Simulation summary

Task: estimate the HSE06 ΔSCF on r²SCAN+rVV10 geometries result for a surface Hf atom (bonded to 7 O; 1.6 Å below the adsorbate-free surface's top heavy atom) beside reacted HF (split into F (on Hf) and H (on O)) on hydroxylated (-111) surface of monoclinic HfO₂ with 2.3 terminal and 2.3 bridging OH groups per nm² (surface concentration Γ = 0.76 nm⁻²) (remark: its lab check passed, but had no case like this; its calibration, in a metal, may not carry over; other products may be lower; less sure for a transition metal in a compound).
Answer: core-level Hf 4f7/2 binding energy (from the vacuum level of the adsorbate-free surface, calibrated to one measured line) 21.63 eV